{"compound": "C16H14O7", "space_group": "P-1", "method": "r2SCAN+rVV10", "⟨q_Bader⟩(C) [e]": 0.45, "⟨q_Bader⟩(H) [e]": 0.08, "⟨q_Bader⟩(O) [e]": -1.18}
{"compound": "La₃Ge₄ (lanthanum germanide)", "space_group": "Immm, orthorhombic", "method": "r²SCAN", "⟨q_Bader⟩(La) [e]": 1.33, "⟨q_Bader⟩(Ge) [e]": -1.00}
{"compound": "Hf3RhC", "space_group": "Cmcm", "method": "r²SCAN", "⟨q_Bader⟩(Hf) [e]": 1.49, "⟨q_Bader⟩(Rh) [e]": -2.21, "⟨q_Bader⟩(C) [e]": -2.26}
{"compound": "Ni-Sn compound Ni₇Sn₃", "space_group": "C2/m, monoclinic", "method": "r²SCAN", "⟨q_Bader⟩(Ni) [e]": -0.20, "⟨q_Bader⟩(Sn) [e]": 0.48}
{"compound": "HgCr2(P2O7)2", "space_group": "P-1", "method": "r2SCAN+U", "⟨q_Bader⟩(Hg) [e]": 1.23, "⟨q_Bader⟩(Cr) [e]": 2.01, "⟨q_Bader⟩(P) [e]": 3.89, "⟨q_Bader⟩(O) [e]": -1.49}
{"compound": "V-Rh-Zn-Sn compound VRh₄Zn₂Sn", "space_group": "P4/mmm, tetragonal", "method": "r²SCAN", "⟨q_Bader⟩(V) [e]": 1.25, "⟨q_Bader⟩(Rh) [e]": -0.72, "⟨q_Bader⟩(Zn) [e]": 0.43, "⟨q_Bader⟩(Sn) [e]": 0.78}
{"compound": "Sc₃Rh₂Si₄ (scandium rhodium silicide)", "space_group": "Pnma, orthorhombic", "method": "r²SCAN", "⟨q_Bader⟩(Sc) [e]": 1.56, "⟨q_Bader⟩(Rh) [e]": -1.42, "⟨q_Bader⟩(Si) [e]": -0.46}
{"compound": "Ca₂NiWO₆ (calcium nickel tungsten oxide)", "space_group": "C2/m, monoclinic", "method": "r2SCAN+U", "⟨q_Bader⟩(Ca) [e]": 1.62, "⟨q_Bader⟩(Ni) [e]": 1.38, "⟨q_Bader⟩(W) [e]": 3.18, "⟨q_Bader⟩(O) [e]": -1.30}
{"compound": "LiCaBiCl₆ (lithium calcium bismuth chloride)", "space_group": "P3̄1c, trigonal", "method": "r2SCAN+rVV10", "⟨q_Bader⟩(Li) [e]": 0.93, "⟨q_Bader⟩(Ca) [e]": 1.59, "⟨q_Bader⟩(Bi) [e]": 1.75, "⟨q_Bader⟩(Cl) [e]": -0.71}
{"compound": "La-Hf-Pd compound La₂HfPd₉", "space_group": "P4/mmm, tetragonal", "method": "r²SCAN", "⟨q_Bader⟩(La) [e]": 1.45, "⟨q_Bader⟩(Hf) [e]": 1.84, "⟨q_Bader⟩(Pd) [e]": -0.53}
{"compound": "La-Mg-Ag compound La₃MgAg", "space_group": "Cmcm, orthorhombic", "method": "r²SCAN", "⟨q_Bader⟩(La) [e]": 0.65, "⟨q_Bader⟩(Mg) [e]": -0.47, "⟨q_Bader⟩(Ag) [e]": -1.49}
{"compound": "β-lithium boron nitride", "method": "r²SCAN", "⟨q_Bader⟩(Li) [e]": 0.88, "⟨q_Bader⟩(B) [e]": 2.09, "⟨q_Bader⟩(N) [e]": -2.36}
{"compound": "C₁₄H₈CuN₆O₂", "space_group": "P1̄, triclinic", "method": "r2SCAN+rVV10", "⟨q_Bader⟩(Cu) [e]": 1.08, "⟨q_Bader⟩(C) [e]": 0.37, "⟨q_Bader⟩(O) [e]": -0.58, "⟨q_Bader⟩(N) [e]": -1.01, "⟨q_Bader⟩(H) [e]": 0.12}
{"compound": "Pd3 Se2 Te2", "space_group": "C2/m, monoclinic", "method": "r²SCAN", "⟨q_Bader⟩(Pd) [e]": 0.06, "⟨q_Bader⟩(Te) [e]": 0.21, "⟨q_Bader⟩(Se) [e]": -0.30}
{"compound": "TlScW₂O₈ (thallium scandium tungsten oxide)", "space_group": "C2/c, monoclinic", "method": "r²SCAN", "⟨q_Bader⟩(Tl) [e]": 0.86, "⟨q_Bader⟩(Sc) [e]": 2.19, "⟨q_Bader⟩(W) [e]": 3.09, "⟨q_Bader⟩(O) [e]": -1.15}
{"compound": "weberite Na₂NiCrF₇", "method": "r2SCAN+U", "⟨q_Bader⟩(Na) [e]": 0.92, "⟨q_Bader⟩(Ni) [e]": 1.51, "⟨q_Bader⟩(Cr) [e]": 2.06, "⟨q_Bader⟩(F) [e]": -0.77}
{"compound": "Hf-Rh-Ga compound HfRhGa₂", "space_group": "Cmcm, orthorhombic", "method": "r²SCAN", "⟨q_Bader⟩(Hf) [e]": 1.64, "⟨q_Bader⟩(Rh) [e]": -1.36, "⟨q_Bader⟩(Ga) [e]": -0.14}
{"compound": "V7Zn", "space_group": "R-3m", "method": "r²SCAN", "⟨q_Bader⟩(V) [e]": 0.12, "⟨q_Bader⟩(Zn) [e]": -0.82}
{"compound": "Zr-Zn compound Zr₅Zn₄", "space_group": "P6₃/mcm, hexagonal", "method": "r²SCAN", "⟨q_Bader⟩(Zr) [e]": 0.98, "⟨q_Bader⟩(Zn) [e]": -1.23}
{"compound": "P2 Pb3 S8", "space_group": "P2₁3, cubic", "method": "r2SCAN+rVV10", "⟨q_Bader⟩(Pb) [e]": 1.17, "⟨q_Bader⟩(P) [e]": 1.54, "⟨q_Bader⟩(S) [e]": -0.82}
{"compound": "B1 Te2 Y5", "space_group": "Pbam, orthorhombic", "method": "r2SCAN+rVV10", "⟨q_Bader⟩(Y) [e]": 1.23, "⟨q_Bader⟩(B) [e]": -2.55, "⟨q_Bader⟩(Te) [e]": -1.79}
{"compound": "BaPdHfSe₃ (barium palladium hafnium selenide)", "space_group": "Cmcm, orthorhombic", "method": "r²SCAN", "⟨q_Bader⟩(Ba) [e]": 1.42, "⟨q_Bader⟩(Pd) [e]": -0.22, "⟨q_Bader⟩(Hf) [e]": 2.06, "⟨q_Bader⟩(Se) [e]": -1.08}
{"compound": "Mg5Pd6Cu", "space_group": "Immm", "method": "r²SCAN", "⟨q_Bader⟩(Mg) [e]": 1.59, "⟨q_Bader⟩(Pd) [e]": -1.33, "⟨q_Bader⟩(Cu) [e]": 0.06}
{"compound": "Ti2Rh3Ir3", "space_group": "Pmmm", "method": "r²SCAN", "⟨q_Bader⟩(Ti) [e]": 1.60, "⟨q_Bader⟩(Rh) [e]": -0.39, "⟨q_Bader⟩(Ir) [e]": -0.68}
{"compound": "GaSi₆₄ (gallium silicide)", "space_group": "P4̄3m, cubic", "method": "r²SCAN", "⟨q_Bader⟩(Ga) [e]": 0.29, "⟨q_Bader⟩(Si) [e]": 0.00}
{"compound": "La-Ir-Zn compound La₂IrZn₂", "space_group": "C2/m, monoclinic", "method": "r²SCAN", "⟨q_Bader⟩(La) [e]": 1.30, "⟨q_Bader⟩(Ir) [e]": -1.63, "⟨q_Bader⟩(Zn) [e]": -0.49}
{"compound": "C₈H₈Br₂", "space_group": "P2₁/c, monoclinic", "method": "r2SCAN+rVV10", "⟨q_Bader⟩(C) [e]": -0.03, "⟨q_Bader⟩(H) [e]": 0.05, "⟨q_Bader⟩(Br) [e]": -0.09}
{"compound": "B6 In4 O15", "space_group": "R3, rhombohedral", "method": "r²SCAN", "⟨q_Bader⟩(In) [e]": 2.05, "⟨q_Bader⟩(B) [e]": 2.43, "⟨q_Bader⟩(O) [e]": -1.52}
{"compound": "Ta-Mn-Al compound Ta₆MnAl₆", "space_group": "R3̄m, rhombohedral", "method": "r²SCAN", "⟨q_Bader⟩(Ta) [e]": 0.18, "⟨q_Bader⟩(Mn) [e]": -2.39, "⟨q_Bader⟩(Al) [e]": 0.22}
{"compound": "dichromium nitride", "space_group": "I4₁/amd, tetragonal", "method": "r²SCAN", "⟨q_Bader⟩(Cr) [e]": 0.85, "⟨q_Bader⟩(N) [e]": -1.69}
{"compound": "Sr₃Zn₂Ge₄ (strontium zinc germanide)", "space_group": "C2/m, monoclinic", "method": "r²SCAN", "⟨q_Bader⟩(Sr) [e]": 1.38, "⟨q_Bader⟩(Zn) [e]": -0.15, "⟨q_Bader⟩(Ge) [e]": -0.96}
{"compound": "RuP₃ (ruthenium phosphide)", "space_group": "P1̄, triclinic", "method": "r²SCAN", "⟨q_Bader⟩(Ru) [e]": 0.19, "⟨q_Bader⟩(P) [e]": -0.06}